{"compound": "gaseous BCl2(Me-amd)", "system": "name: dichloro(N,N'-dimethylacetamidinato)borane", "method": "binary-encounter-Bethe (BEB) theory on G0W0 levels//ωB97X-D3(BJ)", "remark": "this method missed its lab check", "maximum of the total ionization cross section σ_ion(E) for electron collisions [Å²]": 24.0}
{"compound": "gaseous GeCpCl3", "system": "name: trichloro(cyclopentadienyl)germane", "method": "binary-encounter-Bethe (BEB) theory on G0W0 levels//ωB97X-D3(BJ)", "remark": "this method missed its lab check", "maximum of the total ionization cross section σ_ion(E) for electron collisions [Å²]": 24.8}
{"compound": "gaseous Sc(OMe)3", "system": "name: trimethoxoscandium", "method": "binary-encounter-Bethe (BEB) theory on G0W0 levels//ωB97X-D3(BJ)", "remark": "not checked against measurements", "maximum of the total ionization cross section σ_ion(E) for electron collisions [Å²]": 18.9, "electron energy at the ionization cross section maximum [eV]": 81}
{"compound": "gaseous MnBr(CO)5", "system": "name: bromopentacarbonylmanganese", "method": "binary-encounter-Bethe (BEB) theory on G0W0 levels//ωB97X-D3(BJ)", "remark": "not checked against measurements", "maximum of the total ionization cross section σ_ion(E) for electron collisions [Å²]": 22.5, "electron energy at the ionization cross section maximum [eV]": 90}
{"compound": "gaseous PH(NEtMe)2", "system": "name: bis(ethylmethylamino)phosphine", "method": "binary-encounter-Bethe (BEB) theory on G0W0 levels//ωB97X-D3(BJ)", "remark": "this method missed its lab check", "maximum of the total ionization cross section σ_ion(E) for electron collisions [Å²]": 27.1}
{"compound": "gaseous ScCl2(NiPr2)", "system": "name: dichloro(diisopropylamido)scandium", "method": "binary-encounter-Bethe (BEB) theory on G0W0 levels//ωB97X-D3(BJ)", "remark": "not checked against measurements", "maximum of the total ionization cross section σ_ion(E) for electron collisions [Å²]": 30.1, "electron energy at the ionization cross section maximum [eV]": 72}
{"compound": "gaseous MgH(iPr)", "system": "name: hydrido(isopropyl)magnesium", "method": "binary-encounter-Bethe (BEB) theory on G0W0 levels//ωB97X-D3(BJ)", "remark": "this method missed its lab check", "maximum of the total ionization cross section σ_ion(E) for electron collisions [Å²]": 13.1}
{"compound": "gaseous TeBr4", "system": "name: tellurium tetrabromide", "method": "binary-encounter-Bethe (BEB) theory on G0W0 levels//ωB97X-D3(BJ)", "remark": "this method missed its lab check", "maximum of the total ionization cross section σ_ion(E) for electron collisions [Å²]": 22.5}
{"compound": "gaseous IrH(CO)4", "system": "name: tetracarbonylhydridoiridium", "method": "binary-encounter-Bethe (BEB) theory on G0W0 levels//ωB97X-D3(BJ)", "remark": "not checked against measurements", "maximum of the total ionization cross section σ_ion(E) for electron collisions [Å²]": 18.2, "electron energy at the ionization cross section maximum [eV]": 87}
{"compound": "gaseous AlMe2(OH)", "system": "name: hydroxodimethylaluminium", "method": "binary-encounter-Bethe (BEB) theory on G0W0 levels//ωB97X-D3(BJ)", "remark": "this method missed its lab check", "maximum of the total ionization cross section σ_ion(E) for electron collisions [Å²]": 11.5}
{"compound": "gaseous SiCl4", "system": "name: silicon tetrachloride", "method": "binary-encounter-Bethe (BEB) theory on G0W0 levels//ωB97X-D3(BJ)", "remark": "this method missed its lab check", "maximum of the total ionization cross section σ_ion(E) for electron collisions [Å²]": 15.6}
{"compound": "gaseous P(NEtMe)2(OH)", "system": "name: bis(ethylmethylamino)(hydroxy)phosphine", "method": "binary-encounter-Bethe (BEB) theory on Hartree-Fock orbitals with an ωB97M-V threshold", "remark": "this method missed its lab check", "maximum of the total ionization cross section σ_ion(E) for electron collisions [Å²]": 25.1}
{"compound": "gaseous Hf(iPr)(NMe2)3", "system": "name: tris(dimethylamido)(isopropyl)hafnium", "method": "binary-encounter-Bethe (BEB) theory on G0W0 levels//ωB97X-D3(BJ)", "remark": "not checked against measurements", "maximum of the total ionization cross section σ_ion(E) for electron collisions [Å²]": 41.3, "electron energy at the ionization cross section maximum [eV]": 71}
{"compound": "gaseous GaMe2(CH2Ph)", "system": "name: (benzyl)dimethylgallium", "method": "binary-encounter-Bethe (BEB) theory on Hartree-Fock orbitals with an ωB97M-V threshold", "remark": "this method missed its lab check", "maximum of the total ionization cross section σ_ion(E) for electron collisions [Å²]": 24.0}
{"compound": "gaseous HfF2(NH2)", "system": "name: amidodifluorohafnium", "method": "binary-encounter-Bethe (BEB) theory on G0W0 levels//ωB97X-D3(BJ)", "remark": "not checked against measurements", "maximum of the total ionization cross section σ_ion(E) for electron collisions [Å²]": 9.61, "electron energy at the ionization cross section maximum [eV]": 88}